With HSE06 trap levels in a multiphonon trap-assisted tunnelling and Tsu-Esaki device model, we obtain for three-coordinated fluorine with a neighboring yttrium atom in a 2 nm HfO2 dielectric (1.4 nm SiO2 underlayer, +0.2 V dipole) a common logarithm of the gate leakage in amperes per square centimeter of -3.70.